Simulation summary

formula  case  functional  remark  result
As₂Se₃ in non-crystalline form  one CH4 molecule, most stable site in a single supercell, center 3.05 Å from the nearest unperturbed host atom, shortest guest–host distance d(H–As) = 2.98 Å, static  r2SCAN+rVV10  a learned potential made the glass  harmonic vibrational frequency of the guest's highest mode with the glass atoms frozen 3110 cm-1; harmonic vibrational frequency of the guest's 2nd highest mode with the glass atoms frozen 3110 cm-1; 3rd highest harmonic frequency of the guest (host atoms fixed) 3100 cm-1; 4th highest harmonic frequency of the guest (host atoms fixed) 2980 cm-1; 5th highest harmonic frequency of the guest (host atoms fixed) 1530 cm-1; 6th highest harmonic frequency of the guest (host atoms fixed) 1520 cm-1
a-SiCN:H (21 at.% H, Si₄₆N₃₂C₂₆H₂₈)  one H2O molecule, at one cell's bottleneck, in a ring of 10 Si, 6 C and 4 N atoms, centred 1.71 Å from the nearest atom of the undisturbed glass, closest contact H to H 1.60 Å, at the transition state  r2SCAN+rVV10  the glass is a bond-switching model; for the intact gas, which may also react with the glass  7th highest harmonic frequency of the guest (host atoms fixed) 320 cm-1; 8th highest harmonic frequency of the guest (host atoms fixed) 160 cm-1
GeSe₂ in non-crystalline form  one Kr atom, most stable site in a single supercell, center 3.33 Å from the nearest unperturbed host atom, shortest guest–host distance d(Kr–Se) = 3.52 Å, static  r2SCAN+rVV10  a learned potential made the glass  harmonic vibrational frequency of the guest's highest mode with the glass atoms frozen 70 cm-1; harmonic vibrational frequency of the guest's 2nd highest mode with the glass atoms frozen 60 cm-1; 3rd highest harmonic frequency of the guest (host atoms fixed) 50 cm-1
amorphous CaMgSi2O6  one triplet O2 molecule, at one cell's lowest site, centred 1.71 Å from the nearest atom of the undisturbed glass, closest contact O to Ca 2.46 Å, at rest  r2SCAN+rVV10  a learned potential made the glass; bonds of the glass change; the search can miss sites where the gas takes an electron or reacts  harmonic vibrational frequency of the guest's highest mode with the glass atoms frozen 1460 cm-1; harmonic vibrational frequency of the guest's 2nd highest mode with the glass atoms frozen 280 cm-1; 3rd highest harmonic frequency of the guest (host atoms fixed) 200 cm-1; 4th highest harmonic frequency of the guest (host atoms fixed) 130 cm-1; 5th highest harmonic frequency of the guest (host atoms fixed) 120 cm-1; 6th highest harmonic frequency of the guest (host atoms fixed) 100 cm-1
amorphous La2Si2O7  one He atom, at one cell's bottleneck, in a ring of 4 La and 4 O atoms, centred 1.65 Å from the nearest atom of the undisturbed glass, closest contact He to O 2.08 Å, at the transition state  r2SCAN+rVV10  a learned potential made the glass; bonds of the glass change  harmonic vibrational frequency of the guest's highest mode with the glass atoms frozen 670 cm-1; harmonic vibrational frequency of the guest's 2nd highest mode with the glass atoms frozen 310 cm-1
amorphous SiOₓ with x = 1.75 (modelled as Si40O70)  one NH3 molecule, at one cell's lowest site, centred 2.29 Å from the nearest atom of the undisturbed glass, closest contact H to O 1.94 Å, at rest  r2SCAN+rVV10  the glass is a bond-switching model  7th highest harmonic frequency of the guest (host atoms fixed) 790 cm-1; 8th highest harmonic frequency of the guest (host atoms fixed) 760 cm-1; 9th highest harmonic frequency of the guest (host atoms fixed) 400 cm-1; 10th highest harmonic frequency of the guest (host atoms fixed) 260 cm-1; 11th highest harmonic frequency of the guest (host atoms fixed) 230 cm-1; 12th highest harmonic frequency of the guest (host atoms fixed) 220 cm-1
Y₂O₃ in non-crystalline form  one Ar atom, most stable site in a single supercell, center 1.41 Å from the nearest unperturbed host atom, shortest guest–host distance d(Ar–Y) = 2.78 Å, static  r2SCAN+rVV10  a learned potential made the glass; bonds of the glass change  harmonic vibrational frequency of the guest's highest mode with the glass atoms frozen 200 cm-1; harmonic vibrational frequency of the guest's 2nd highest mode with the glass atoms frozen 160 cm-1; 3rd highest harmonic frequency of the guest (host atoms fixed) 150 cm-1
amorphous Ta2O5  one Ne atom, at one cell's bottleneck, in a ring of 5 Ta and 5 O atoms, centred 1.79 Å from the nearest atom of the undisturbed glass, closest contact Ne to O 2.19 Å, at the transition state  r2SCAN+rVV10  a learned potential made the glass  harmonic vibrational frequency of the guest's highest mode with the glass atoms frozen 400 cm-1; harmonic vibrational frequency of the guest's 2nd highest mode with the glass atoms frozen 300 cm-1
Ga₂O₃ in non-crystalline form  one Ne atom, at one cell's bottleneck, in a ring of 6 Ga and 6 O atoms, centred 0.73 Å from the nearest atom of the undisturbed glass, closest contact Ne to Ga 2.31 Å, at the transition state  r2SCAN+rVV10  a learned potential made the glass; bonds of the glass change; the barrier is only a lower bound for its path; one of the path's saddles is unconfirmed, so the barrier may be too low; a lower path may be missing  harmonic vibrational frequency of the guest's highest mode with the glass atoms frozen 320 cm-1; harmonic vibrational frequency of the guest's 2nd highest mode with the glass atoms frozen 200 cm-1
GeS₂ in non-crystalline form  one CH4 molecule, saddle point at a single cell's diffusion bottleneck, whose center is 2.38 Å from the closest atom of the guest-free glass, closest contact d(H–S) = 2.37 Å  r2SCAN+rVV10  a learned potential made the glass; the top is approximate, as no saddle converged  7th highest harmonic frequency of the guest (host atoms fixed) 1320 cm-1; 8th highest harmonic frequency of the guest (host atoms fixed) 1310 cm-1; 9th highest harmonic frequency of the guest (host atoms fixed) 1310 cm-1; 10th highest harmonic frequency of the guest (host atoms fixed) 410 cm-1; 11th highest harmonic frequency of the guest (host atoms fixed) 340 cm-1; 12th highest harmonic frequency of the guest (host atoms fixed) 320 cm-1
glassy SiO_x at x = 1.5 (Si₄₄O₆₆ structural model)  one Ar atom, at one cell's bottleneck, in a ring of 8 Si and 7 O atoms, centred 2.11 Å from the nearest atom of the undisturbed glass, closest contact Ar to O 2.58 Å, at the transition state  r2SCAN+rVV10  the glass is a bond-switching model  harmonic vibrational frequency of the guest's highest mode with the glass atoms frozen 250 cm-1; harmonic vibrational frequency of the guest's 2nd highest mode with the glass atoms frozen 170 cm-1
MgAl₂O₄ in non-crystalline form  one Ar atom, at one cell's bottleneck, in a ring of 4 Al, 1 Mg and 5 O atoms, centred 1.12 Å from the nearest atom of the undisturbed glass, closest contact Ar to Al 2.24 Å, at the transition state  r2SCAN+rVV10  a learned potential made the glass; bonds of the glass change; a lower path may be missing  harmonic vibrational frequency of the guest's highest mode with the glass atoms frozen 380 cm-1; harmonic vibrational frequency of the guest's 2nd highest mode with the glass atoms frozen 300 cm-1
amorphous ZnSnO3  one H2O molecule, at one cell's lowest site, centred 2.42 Å from the nearest atom of the undisturbed glass, closest contact H to O 1.71 Å, at rest  r2SCAN+rVV10  a learned potential made the glass; for the intact gas, which may also react with the glass; the energy may include a settling of the glass; a lower site may be missing  7th highest harmonic frequency of the guest (host atoms fixed) 330 cm-1; 8th highest harmonic frequency of the guest (host atoms fixed) 320 cm-1; 9th highest harmonic frequency of the guest (host atoms fixed) 280 cm-1
amorphous SnO2  one Ar atom, at one cell's bottleneck, in a ring of 5 Sn and 5 O atoms, centred 1.63 Å from the nearest atom of the undisturbed glass, closest contact Ar to O 2.40 Å, at the transition state  r2SCAN+rVV10  a learned potential made the glass; bonds of the glass change  harmonic vibrational frequency of the guest's highest mode with the glass atoms frozen 320 cm-1; harmonic vibrational frequency of the guest's 2nd highest mode with the glass atoms frozen 170 cm-1
normal-density amorphous SiO₂ generated by bond switching  one HF molecule, most stable site in a single supercell, center 2.7 Å from the nearest unperturbed host atom, shortest guest–host distance d(H–O) = 1.76 Å, static  r2SCAN+rVV10  the glass is a bond-switching model  harmonic vibrational frequency of the guest's highest mode with the glass atoms frozen 3640 cm-1; harmonic vibrational frequency of the guest's 2nd highest mode with the glass atoms frozen 700 cm-1; 3rd highest harmonic frequency of the guest (host atoms fixed) 540 cm-1; 4th highest harmonic frequency of the guest (host atoms fixed) 180 cm-1; 5th highest harmonic frequency of the guest (host atoms fixed) 130 cm-1; 6th highest harmonic frequency of the guest (host atoms fixed) 60 cm-1